crystal, space group, case, functional, remark, result
"Zr(NEtMe)4 adsorbed on fluorinated monoclinic ZrO2(-111), with 18.0 F per nm²", -, "coverage 0.75 per nm², intact", r2SCAN+rVV10, "not checked against measurements; the surface is metastable, as it has a lower form; a bond of the surface opens", "adsorption energy, negative when adsorption is favourable -2.12 eV"
bare α-Al2O3(0001), -, "surface O atom (bonded to 3 Al, and to Mo of the adsorbate; level with the adsorbate-free surface's top heavy atom; one of 2 alike) beside reacted MoF6 (split into F4Mo (on Al and O) and 2 × F (on Al)), coverage 0.73 per nm²", r2SCAN+rVV10, other products may be lower, O-Al bond length (min) 1.94 Å; longest O–Al bond 2.09 Å; substrate–adsorbate bond distance d(O–Mo) 2.08 Å
the gas-phase reaction BiH2(OtBu) → BiH2(OH) + Me2C=CH2, -, -, ωB97M(2)//PBE0-D3(BJ), not checked against measurements, "HTS − H_reactants at 298 K, single step 235.8 kJ mol⁻¹"
7-ML MoSe₂ with AbA/BcB/CaC/AbA/BcB/CaC/AbA interlayer registry, -, "sites labeled bottom to top, uppercase for anions and lowercase for cations", HSE06 on r2SCAN+rVV10 geometries, not checked against measurements, wavefunction weight on layer 6 from the bottom at the valence band edge Ev 44 %; wavefunction weight on layer 7 from the bottom at the valence band edge Ev 15 %; conduction band minimum at 0.56 of the way along Γ–K relative to the top vacuum level -4.122 eV; fraction of the CBM probability density in layer 1 from the bottom 22 %; fraction of the CBM probability density in layer 2 from the bottom 38 %; fraction of the CBM probability density in layer 3 from the bottom 26 %
RhAl, Pm-3m, "free-standing 1.04 nm thick (100) film, 7 atomic layers, both faces Al-terminated, 300 K, current along [010]", PBEsol + non-self-consistent spin-orbit coupling on rescaled r2SCAN geometries, "not checked against measurements; the relaxation wasn't fully converged; functionals differ widely on its moments; run without spin, though it may be magnetic", "ballistic conductance per unit width 11.0 G₀/nm; ballistic electrical conductance divided by cross-section area 0.817 ×10¹⁵ S/m²; ratio of ballistic conductance per cross-sectional area to that of the bulk 1.71; relative conductivity σ/σ_bulk (constant-τ approximation, same τ for both) 0.949"
beta-Ga₂O₃, "C2/m, monoclinic", "lithium on the gallium site, Ga site type: 6 × O at mean 2.00 Å, spin polarization 1 μB at q = -1 and 0 μB at q = -2, metastable minimum used for q = -1", DFT (r2SCAN), such values missed their lab check, full width at half maximum of the emission band at 0 K for electron capture at charge -1 0.45 eV
COOH* → CO₂* + H* on Co/Si-terminated CoSi₂(110), -, -, harmonic transition-state theory on r2SCAN+rVV10//rev-vdW-DF2, the same calculation in rev-vdW-DF2 missed its lab check on barriers, "log10 of the forward rate constant in s⁻¹ at 200 °C 3.9; log10 of the forward rate constant in s⁻¹ at 300 °C 5.5; log10 of the forward rate constant in s⁻¹ at 400 °C 6.7; log10 of the reverse rate coefficient in s⁻¹ per surface site at 300 °C, for unit coverages of the reacting species 2.6"
anatase (TiO₂), -, "nitrogen on the oxygen site paired with hydrogen at an interstitial site, lowest formation energy configuration for each q", DFT (r2SCAN), not checked against measurements, "algebraically smallest eigenvalue of Pij, the elastic dipole tensor, in the 0 charge state (positive if the crystal expands) 1.3 eV; intermediate principal elastic dipole component, charge 0 (sign convention: positive = expansive) 3.0 eV; elastic dipole tensor, max. principal value (q = 0, > 0 for expansion) 4.9 eV"
SrTiO₃ in its perovskite form, -, "coherent (001) epilayer on LaNiO₃ substrate, SG I4cm", DFT (LDA), not checked against measurements, deformation energy vs. the unstressed lattice 60.1 meV per formula unit; ½(σ11 + σ22) in the film plane (positive when tensile) -7.6 GPa; biaxial strain (positive = tensile) -2.46 %
amorphous 1:1:4 indium-gallium-zinc oxide, -, "O atom (bonded to 2 Ga and 1 Zn; 3.04 Å from the defect) at an O vacancy holding one H (charge -1; as H on metal; the missing O was bonded to 1 Ga and 2 Zn; nearest metals Zn at 1.6 Å, Zn at 1.7 Å, Zn at 2.1 Å, Zn at 2.2 Å and Zn at 3.3 Å)", HSE06 on r2SCAN geometries, "such values missed their lab check; a learned potential made the glass; it may ionize in a larger cell; metals trap two of the electrons, and in HSE06 such forms are almost never as stable as charge +1; includes a lasting rearrangement of the glass", C_Q (e²qQ/h) of ¹⁷O 4.79 MHz
gas-phase ion-pair formation e⁻ + As(NMe2)2 → As(NMe2)⁺ + NMe2⁻ + e⁻, -, -, CCSD(T)//ωB97X-D3(BJ), not checked against measurements, thermochemical threshold at 0 K 8.66 eV
WO₃, "P2₁/c, monoclinic", "arsenic on the tungsten site, growth conditions chosen to minimise the dopant's formation energy, chemical potentials of -1.51 eV (As) and -5.96 eV (W) referenced to the elements", r2SCAN with HSE06 band edges, not checked against measurements, formation energy in the +2 charge state with the Fermi level at the valence band maximum 0.36 eV; formation energy in the 0 charge state with the Fermi level at the valence band maximum 2.76 eV; formation energy in the -1 charge state with the Fermi level at the valence band maximum 3.80 eV; formation energy in the -3 charge state with the Fermi level at the valence band maximum 10.15 eV; formation energy with the Fermi level at midgap 2.25 eV
amorphous 10:1:1 indium-gallium-zinc oxide, -, "O atom (bonded to 3 In; 3.80 Å from the defect) at an O vacancy holding two H (charge 0; as two H on metals; the missing O was bonded to 2 In, 1 Ga and 1 Zn; nearest metals Ga at 2.2 Å, Zn at 2.2 Å, In at 2.2 Å, In at 2.3 Å and In at 3.6 Å)", LAK on r2SCAN geometries, such values missed their lab check; a learned potential made the glass, C_Q (e²qQ/h) of ¹⁷O 5.33 MHz
amorphous InGaZnO₄ cooled from the melt at 3 K/ps, -, "O atom (bonded to 1 In and 2 Ga; 1.84 Å from the defect) at interstitial H (charge +1; as a hydroxyl; nearest metals Ga at 2.3 Å, Ga at 2.4 Å, In at 2.6 Å, Ga at 3.0 Å and Ga at 3.0 Å)", LAK on r2SCAN geometries, such values missed their lab check; a learned potential made the glass, C_Q (e²qQ/h) of ¹⁷O 4.76 MHz
Cl-covered Ge(110), -, "reaction P(SiH3)3(g) + Cl* → P(SiH3)2* + SiH3Cl(g) (exchange with a surface group; the two bonds swap partners) at a surface Ge atom, 1.36 nm² cell", r2SCAN+rVV10, not checked against measurements; includes the strain of a crowded layer, "energy of adsorption before reaction, with negative values for bound states -0.40 eV; net reaction energy including product desorption, from separated reactants to separated products -0.08 eV; energy of reaction from isolated reactants to adsorbed products, before any product desorbs 1.79 eV"
the reaction NiO(EtCp)* → NiO* + (EtCp)* on Ni(111), -, -, optB88-vdW//rev-vdW-DF2, this method puts whole depositions too far uphill, reaction energy for separately adsorbed reactants and products 0.36 eV
reaction RuCp2* + H* → Ru(Cp)* + CpH* on Ru/Si-terminated CsCl-type RuSi(110), -, -, RPBE//rev-vdW-DF2, this method puts whole depositions too far uphill, reaction energy for separately adsorbed reactants and products -0.40 eV
CH₃CH* on the Mo/N-terminated β-Mo₂N(001) surface, -, -, rev-vdW-DF2, -, "shortest interfacial C–Mo bond, adsorbate C to surface Mo 2.27 Å; shortest interfacial H–Mo bond, adsorbate H to surface Mo 1.94 Å; d_max(C-H) within the adsorbate 1.23 Å; r(C–C) within the adsorbate 1.53 Å"
wurtzite GaN with Gd on 33.3% of the cation sites, -, "(0001) film at -3% biaxial strain, one quasi-random Ga32Gd16N48 cell", DFT (PBEsol), not checked against measurements, a 3.303 Å; cell parameter c 5.514 Å
amorphous SiO2 with 4.1 OH per nm², -, "reaction O-[C4H12NSi]* + Ru(dmpd)2 → O-Ru(dmpd)* + [C4H12NSi]dmpd (Ru(dmpd)2 = bis(2,4-dimethylpentadienyl)ruthenium) at a full inhibitor layer of bis(dimethylamino)dimethylsilane (bound by SiMe2(NMe2)2 + H* → SiC4H12N* + C2H7N; 2.1 per nm²), less one molecule per cell,, 1.45 nm² cell", r2SCAN+rVV10, "not checked against measurements; from a constrained structure, not a true saddle; one patch of a glass that a learned potential made; the reference layer relaxed to a lower form; the slab has a lower form", transition-state energy referenced to the reactants at infinite separation 3.90 eV; activation barrier relative to the adsorbed state 4.68 eV
"O-precovered Ru(0001) (0.25 ML, hcp sites, 2×2)", -, "C atom (bonded to H and 2 C) of intact adsorbed Pt(MeCp)Me3, adsorbed at a surface density of 0.99 × 10¹⁴ per cm²", r2SCAN ΔSCF on r2SCAN+rVV10 geometries, "not checked against measurements; partly dissociated, with a bond stretched by over 18%", "core-level C 1s binding-energy shift (relative to C bonded to H, 2 C and Pt in gaseous Pt(MeCp)Me3, 1.42, 1.43 and 2.33 Å from its heavy neighbours, after adding the adsorbate-free surface's work function) -1.50 eV; initial-state part of the C 1s shift (relative to C bonded to H, 2 C and Pt in gaseous Pt(MeCp)Me3, 1.42, 1.43 and 2.33 Å from its heavy neighbours, after adding the adsorbate-free surface's work function) 0.51 eV; final-state (screening) part of the C 1s shift (relative to C bonded to H, 2 C and Pt in gaseous Pt(MeCp)Me3, 1.42, 1.43 and 2.33 Å from its heavy neighbours, after adding the adsorbate-free surface's work function) -2.01 eV"
a-Al₂O₃ with Mo(110) top and bottom electrodes, -, mean line of the regular O atoms 3 to 5.5 Å from the metal in the amorphous Al2O3 in a stack, LAK ΔSCF on r2SCAN geometries, "one small model of the interface; the stack has a lower, rebuilt form; the oxide's binding energies are probably too high", "EB(O 1s) relative to EF, calibrated to one measured peak 531.48 eV"
bare Mo(110), -, "reaction Ta(NMe2)5 → Ta(NMe2)4* + NMe2* (Ta(NMe2)5 = pentakis(dimethylamido)tantalum), 1.12 nm² cell", r2SCAN+rVV10, this method missed its lab check on barriers; the saddle covers only part of the step, transition-state energy referenced to the reactants at infinite separation -1.21 eV
gaseous Ir(OMe)3⁺, -, cation of: trimethoxoiridium, ωB97M-V//ωB97X-D3(BJ), -, ground-state multiplicity 2